{"formula": "TaIr", "sg": "Pnma", "xc": "GGA-PBEsol", "compression modulus [GPa]": 263}
{"formula": "Sc4SbGaN2", "sg": "P-6m2", "xc": "GGA-PBEsol", "compression modulus [GPa]": 118}
{"formula": "TiSi4C5", "sg": "I-4m2", "xc": "PET-MAD-S 1.6+D3(BJ) (machine-learned potential)", "compression modulus [GPa]": 204}
{"formula": "Ti2TaNbC4", "sg": "Pmmm", "xc": "PET-OMAD-S (machine-learned potential)", "compression modulus [GPa]": 263}
{"formula": "Zr4AsP3Te2Se2", "sg": "P1", "xc": "GGA-PBEsol", "compression modulus [GPa]": 107}
{"formula": "AlBa2O3Cl", "sg": "P4/nmm", "xc": "GGA-PBEsol", "compression modulus [GPa]": 65}
{"formula": "Au3V", "sg": "P4/mmm", "xc": "GGA-PBEsol", "remark": "not the ground state; doubtful", "compression modulus [GPa]": 183}
{"formula": "LaMnCo2", "sg": "R-3m", "xc": "SevenNet-0 (machine-learned potential)", "compression modulus [GPa]": 92}
{"formula": "GaAg2Y2", "sg": "Cmmm", "xc": "MACE-MPA-0 (machine-learned potential)", "compression modulus [GPa]": 62}
{"formula": "NiMo", "sg": "P4/nmm", "xc": "EAM (force field)", "remark": "doubtful: it relaxed to a cell whose proportions differ from the given one's by over 8%", "compression modulus [GPa]": 155}
{"formula": "Ti3CN2", "sg": "Immm", "xc": "PET-OMat-S (machine-learned potential)", "compression modulus [GPa]": 255}
{"formula": "Ga3InTeSeS2", "sg": "Cm", "xc": "rVV10", "compression modulus [GPa]": 28}
{"formula": "GaAl3Sc4O12", "sg": "P-1", "xc": "GGA-PBEsol", "compression modulus [GPa]": 214}
{"formula": "AgMo3", "sg": "P2/m", "xc": "GGA-PBEsol", "compression modulus [GPa]": 212}
{"formula": "AgPdLa2Ge2", "sg": "P-6m2", "xc": "GGA-PBEsol", "compression modulus [GPa]": 83}
{"formula": "InAl3ZnCdO8", "sg": "Cm", "xc": "GGA-PBEsol", "compression modulus [GPa]": 173}
{"formula": "Al2GaP2Sb", "sg": "I-4m2", "xc": "GGA-PBEsol", "compression modulus [GPa]": 73}
{"formula": "strontium yttrium oxide", "sg": "Fd-3m", "xc": "GGA-PBEsol", "compression modulus [GPa]": 117}
{"formula": "Rh2BaGeP", "sg": "I4mm", "xc": "GGA-PBEsol", "compression modulus [GPa]": 85}
{"formula": "AuRhTi", "sg": "C2/c", "xc": "HSE", "compression modulus [GPa]": 198}
{"formula": "Al2BiSbO8", "sg": "Immm", "xc": "SOGGA11", "compression modulus [GPa]": 168}
{"formula": "FrAlTe2", "sg": "P63/mmc", "xc": "GGA-PBEsol", "compression modulus [GPa]": 34}
{"formula": "Pb4GaZnCo6", "sg": "P6/mmm", "xc": "PET-OMat-S (machine-learned potential)", "compression modulus [GPa]": 93}
{"formula": "V2TiBaO8", "sg": "P-3m1", "xc": "GGA-PBEsol", "compression modulus [GPa]": 76}
{"formula": "InAg5", "sg": "P-62m", "xc": "SevenNet-0 (machine-learned potential)", "compression modulus [GPa]": 86}
{"formula": "WTeCl4", "sg": "P-1", "xc": "HSE06+D3(BJ)", "compression modulus [GPa]": 13}
{"formula": "AlAuZr", "sg": "P-6m2", "xc": "HSE", "compression modulus [GPa]": 136}
{"formula": "SnSr2BaO", "sg": "P4/mmm", "xc": "GGA-PBEsol", "compression modulus [GPa]": 46}
{"formula": "Zn2Hg2SnTe5", "sg": "R3m", "xc": "PET-MAD-S 1.6 (machine-learned potential)", "compression modulus [GPa]": 37}
{"formula": "Cu2B2STe3", "sg": "C2", "xc": "optPBE-vdW", "compression modulus [GPa]": 72}
{"formula": "Cd4S2SeTe", "sg": "P-4m2", "xc": "GGA-PBEsol", "compression modulus [GPa]": 53}
{"formula": "GaCo4Ti", "sg": "F-43m", "xc": "GGA-PBEsol", "compression modulus [GPa]": 179}